First-principles data

r2SCAN+rVV10 predicts that Ca2BiMnSe4 (P4/mmm) (remark: the magnetic order is undecided) has a largest local moment of 4.65 μ_B, a magnetization of 0.00 T, an unsigned degree of spin polarisation at EF of 0.00 % and an energy by which FM order is favored over the best competing order of -3 meV per magnetic atom.
r2SCAN+rVV10 predicts that the (310) monoclinic Ag2CdSiTe2Se2 surface (C2) has a surface energy γ of 0.41 J m⁻².
HSE06 predicts that CaGa2O4 (P2/m) has a calculated VBM–CBM gap of 4.93 eV.
r2SCAN predicts that tetragonal Zn2GaAs5 (I-42m) (NSP calculation) has a volume per atom of 22.6 Å³ per atom.
HSE06 gives trigonal K2Ba3Ta2W2O15 (P-3m1) a calculated VBM–CBM gap of 4.17 eV.
r2SCAN+rVV10 gives orthorhombic InGaGeAs2 (Imm2) a total magnetic moment per atom of 0.00 μ_B/atom.
r2SCAN+U gives triclinic La5Mo4O16 (P1) a total magnetic moment per atom of 0.12 μ_B/atom.
a learned potential, on a structure that the potential relaxed and DFT didn't gives orthorhombic B5CN4 (Pmmm) a volume after relaxation with a machine-learning interatomic potential instead of DFT of 6.29 Å³ per atom, a formation energy from a machine-learning potential on its own relaxed structure without DFT relaxation of -0.887 eV per atom and a MLP-predicted formation energy with respect to competing phases for a structure relaxed by the MLP only, without DFT of 196 meV atom⁻¹.
PBEsol gives orthorhombic LaGe5 (Immm) a volume per atom of 20.5 Å³ per atom.
HSE06 gives monoclinic Ag4CdSi2Te7 (C2) a calculated smallest direct gap of 1.17 eV.
HSE06 predicts that trigonal ordered Mg0.5Cd0.5S (P3m1) has a calculated VBM–CBM gap of 2.32 eV.
fully quasi-harmonic phonons in HSE06 (with r2SCAN's k-mesh correction) gives orthorhombic Sr4Dy2NiAl2O11 (Immm) an αV/3 (300 K, full QHA, HSE06) of 13.0 ppm/K.
r2SCAN+U predicts that rhombohedral FeAl(BO3)2 (R-3) has a volumetric mass density of 3.93 g cm⁻³ and a decomposition energy ΔEd (compound minus competing phases) of 5 meV atom⁻¹.
HSE06 with spin-orbit coupling where it matters, at 300 K gives AlSi3C3N (R3m) a density of states effective mass of holes calculated with the HSE06 hybrid functional of 2.63 mₑ.
r2SCAN predicts that Zr3BSe2 (P63/mmc) has a heat of formation of -1.36 eV per atom.
r2SCAN predicts that C11b NbSi2 (I4/mmm) has a calculated VBM–CBM gap of 0.00 eV. When NbSi2 (P6222) is measured, the band gap is 0 eV (a metal, no gap).